| Compound | Space group | System | Theory | Remark | Result | experiment |
|---|---|---|---|---|---|---|
| Fe3Pt8Al | No. 12 | - | r²SCAN | the crystal is unstable | exothermicity of reaction with solid S 0.93 eV per S atom | - |
| Mn2FeP | No. 47 | - | r²SCAN | - | formation energy from the elements -0.24 eV/atom | - |
| SrI2 (strontium iodide) | No. 164 | - | the RPA on formation and cohesion (on r2SCAN's orbitals) | - | random-phase-approximation (RPA) formation energy -1.97 eV/atom; cohesive energy in the random-phase approximation 3.26 eV/atom | SrI2 (Pbca): formation enthalpy = -570 kJ/mol (298 K), cohesive energy = 225.5 kcal/mol (experimental atomization energy per formula unit) |
| BaRhCuGe2 | No. 119 | - | r2SCAN+rVV10 | - | K0 61 GPa | - |
| GaGeCO6 | No. 2 | - | r2SCAN+rVV10 | - | mean atomic volume 13.9 Å^3/atom | - |
| LuFe2CrO6 | No. 146 | - | r2SCAN+U | - | mean atomic volume 10.8 Å^3/atom | - |
| FeMoO3 | R3c | - | r2SCAN+U | - | formation energy from the elements -1.80 eV/atom | - |
| Cu2SnS3 (dicopper tin trisulfide) | No. 9 | (110)-oriented surface | r2SCAN+rVV10 | - | surface energy σ 0.57 J m-2 | - |
| Li2BaGe | No. 59 | - | r²SCAN | - | ρ 3.70 g cm⁻³; energy relative to competing phases -22 meV/atom; cohesive energy 2.74 eV/atom; DOS at EF 0.08 per eV per atom | - |
| TlFeO3 | R3m | - | HSE | - | computed E_gap 1.73 eV | - |
| FePt2Cr2Te4 | No. 156 | - | r²SCAN | the magnetic order is undecided | magnetic moment per atom 0.31 μB/atom | - |
| Li12MnO7 | C2 | - | r2SCAN+U | - | magnetic moment per atom 0.00 μB/atom | - |
| RhZrSbSe5 | P63mc | - | r2SCAN+rVV10 | - | formation energy from the elements -0.72 eV/atom | - |
| Zn3HfO5 | No. 14 | - | r²SCAN | - | magnetic moment per atom 0.00 μB/atom | - |
| Ga5Ge2 | No. 65 | - | r²SCAN | - | magnetic moment per atom 0.00 μB/atom | - |
| YFeSc2O6 | No. 33 | - | PET-OMat, harmonic, on a structure that the potential relaxed and DFT didn't | - | wavenumber of the lowest-lying q = 0 optical phonon computed with an ML potential (negative for an unstable mode) 70 1/cm; maximum phonon frequency at Γ from a machine-learned interatomic potential (no NAC) 724 1/cm; MLIP-predicted frequency of the softest cell-doubling mode (negative for an unstable mode) 47 1/cm; MLIP minimum phonon frequency ω_min (negative if imaginary, otherwise 0) 0 1/cm; phonon ω_max (MLIP) 724 1/cm; mean phonon frequency ⟨ω⟩ (MLIP) 336 1/cm | - |
| AlSi2Bi | No. 1 | - | r2SCAN+rVV10 | - | ρ 5.19 g cm⁻³; energy relative to competing phases 81 meV/atom; cohesive energy 3.90 eV/atom; DOS at EF 0.17 per eV per atom | - |
| V8MoGe | No. 10 | - | r²SCAN | - | mean atomic volume 13.6 Å^3/atom | - |
| Ni2IrO5 | No. 2 | - | r2SCAN+U | - | site magnetic moment (max.) 1.47 Bohr magnetons; μ_0M_s 0.35 T; absolute DOS spin polarization at EF 46 %; magnetic energy difference ΔE = E_other − EFM (lowest-energy other order) 13 meV per magnetic atom | - |
| Rh2WO6 | P42/mnm | - | r2SCAN+U | - | magnetic moment per atom 0.00 μB/atom | - |
| BaSrHf2N4 | No. 129 | - | r²SCAN | - | magnetic moment per atom 0.00 μB/atom | - |
| ScNbO3 | No. 2 | - | r²SCAN | - | ρ 5.19 g cm⁻³; energy relative to competing phases 72 meV/atom; cohesive energy 6.97 eV/atom | - |
| ZnAuF3 | No. 2 | - | r²SCAN | - | mean atomic volume 13.2 Å^3/atom | - |
| Ag3Ga2P3 | No. 6 | - | r2SCAN+rVV10 | - | magnetic moment per atom 0.00 μB/atom | - |